Computed values

r2SCAN+U predicts that Rb2NiFeO4 [Pc] has a calculated Eg^dir of 1.84 eV.
DFT-r2SCAN gives Na3NiO3 [Cmc21] a calculated Eg^dir of 1.40 eV.
DFT-r2SCAN predicts that lithium lutetium zinc arsenide (LiLuZnAs2) [P3m1] has a bulk elastic modulus of 72 GPa.
DFT-PBE predicts that C40 TaSi2 [P6422] has a magnetization M of 0.00 Bohr magnetons per atom.